Simulation summary

With DD-r²SCAN, we obtain for C on O's site in monoclinic HfO2 (space group P21/c) (on the O site with 3 Hf neighbours at a mean 2.08 Å, net spin 1 μB at charge +1 and 0 μB at charge 0, in a metastable form at charge 0) (remark: it has rearranged away from the named sites; one charge is never the lowest (negative U); such values missed their lab check) a photoluminescence linewidth at 0 K for recombination of a conduction-band electron with the defect in charge state +1 of 0.43 eV.
With HSE06, we obtain for B(i) in 4H-SiC (space group P6_3mc, hexagonal) (total magnetic moment 1 μB for q = +2 and 0 μB for q = +1) (remark: such values missed their lab check) a photoluminescence linewidth at 0 K for recombination of a conduction-band electron with the defect in charge state +2 of 0.37 eV and a PL FWHM (0 K, hole capture, initial charge +1) of 0.51 eV.